Calculated properties

BP (F-43m, cubic), (100) surface plane, 18.1 Å slab, relaxed in the 1×1 cell, cut between atomic planes 1.13 Å apart, with P outermost on one side and B on the other, on the side cut with B outermost, for the outermost P atom by r2SCAN (remark: may depend on the slab's thickness) → outward displacement from the bulk site 0.94 Å, lateral displacement from the bulk site 1.43 Å, Bader charge -0.12 e, shortest P-B distance 1.89 Å
Zn (P63/mmc, hexagonal), (11-20) surface plane, Zn atom 0.86 Å beneath the outermost atom on one face of a 15.7 Å slab relaxed in a 1×1 cell, cleavage between planes spaced 1.30 Å by r2SCAN (remark: may depend on the slab's thickness) → outward displacement from the bulk site 0.20 Å, lateral displacement from the bulk site 0.53 Å, Bader charge 0.00 e, shortest Zn-Zn distance 2.459 Å